Simulation summary

1. orthorhombic SrLu2O4 (strontium lutetium oxide) (Pnma, #62), lutetium interstitial, in the growth limit that most favours this defect: r2SCAN with HSE06 band edges formation energy with Fermi level at valence band top (charge +2) -1.12 eV